Computed values

| compound | space group | system | method | remark | result |
|---|---|---|---|---|---|
| α-Al2O3 | R-3c, No. 167 | Ge substituting for Al adjacent to H at an interstitial site (Ge_Al–H_i), charge -1, spin 1/2, about C3 symmetry, nucleus: Al with 6 O at 1.90 to 1.93 Å, 2.99 Å from the atom with the most spin | r2SCAN on HSE06 geometries | - | ²⁷Al quadrupolar coupling constant 1.41 MHz; N↑ − N↓ in the atom's Voronoi cell -0.002 electrons |
| wurtzite AlN | - | H at an interstitial site adjacent to a N interstitial (H_i–N_i), charge -1, spin 1/2, about Cs symmetry, nucleus: Al with 4 N at 1.76 to 1.92 Å, 1.76 Å from the atom with the most spin | r2SCAN on HSE06 geometries | this charge is never the stable one; the sign means little, as η is near 1 | ²⁷Al quadrupolar coupling constant 9.27 MHz |
| rutile (TiO2) | - | Al substituting for Ti (Al_Ti), charge +1, spin 1, about Cs symmetry, nucleus: Al with 6 O at 1.87 to 1.95 Å, part of the defect, 1.95 Å from the atom with the most spin | HSE06 | the sign means little, as η is near 1 | ²⁷Al quadrupolar coupling constant -1.39 MHz; asymmetry of the EFG tensor 0.92 |
| diamond cubic Si | Fd-3m, No. 227 | substitutional Al dopant adjacent to a substitutional Pt dopant (Al_Si–Pt_Si), charge 0, spin 1/2, about C1 symmetry, nucleus: Al with 3 Si at 2.43 to 2.45 Å and 1 Pt at 2.44 Å, part of the defect, 3.86 Å from the atom with the most spin | DD-PBE0 on HSE06 geometries | - | ²⁷Al quadrupolar coupling constant 8.91 MHz; N↑ − N↓ in the atom's Voronoi cell 0.021 electrons |